Mo on Si's site near the interface of amorphous SiO2 on monolayer MoS2, 4.2 Å into the amorphous SiO2 from interface 2, at a site bonded to 4 O
functional: r²SCAN+rVV10
remark: one site in one model; shallow levels aren't counted
stable charge with the Fermi level at the VBM of monolayer MoS2: 1 e
stable charge with the Fermi level at the CBM of monolayer MoS2: 0.00 e

indium gallium zinc oxide InGaZnO4, primary knock-on oxygen atom, layered, Ga/Zn-ordered structure, axes b < a < c, bonded to 3 In and 1 Zn, 182-atom cell at 0 K, kicked along [0.54 -0.85 1], 38° from pointing at a bonded neighbour, on a line that passes 0.7 Å from the O atom 4.7 Å ahead
functional: r²SCAN molecular dynamics
remark: this method missed its lab check in oxides; may be off, as a trajectory didn't conserve energy well; from the kinematics of one head-on collision with a free atom
minimum Xe ion energy to give the threshold recoil (for any lasting damage): 46.5 eV
minimum electron energy to give the threshold recoil (for any lasting damage): 118 keV

amorphous Al2O3 (bare surface), one impact of a neutral 15 eV Ar atom, normal-incidence trajectory aimed 0.1 Å off the highest atom (O), 0.10 Å from O at the top and 1.49 Å from Al at depth 0.5 Å below the top, slab at 0 K, depths from the highest host atom, positive downward
functional: r²SCAN molecular dynamics
remark: the total energy wasn't well conserved; one trajectory, not a mean; a learned potential made the glass
kinetic energy of the projectile (at 1.3 fs): 15.01 eV
kinetic energy of the projectile (at 8.9 fs): 14.85 eV
kinetic energy of the projectile (at 16.7 fs): 13.08 eV
kinetic energy of the projectile (at 23.8 fs): 7.33 eV
kinetic energy of the projectile (at 27.8 fs): 4.10 eV
kinetic energy of the projectile (at 56.1 fs): 0.32 eV

monoclinic ZrO2, (N_O + Sc_Zr) complex, charge -1, spin 1/2, on the O site with 4 Zr at a mean 2.21 Å, about C1 symmetry, nucleus: O with 4 Zr at 2.14 to 2.32 Å, 2.63 Å from the atom with the most spin
functional: HSE
remark: this charge is never the stable one
principal ¹⁷O hyperfine value (smallest in size): -5.95 MHz
principal ¹⁷O hyperfine value (middle in size): -6.01 MHz
principal ¹⁷O hyperfine value (largest in size): -18.7 MHz
core-polarization part of the isotropic ¹⁷O hyperfine coupling: 3.22 MHz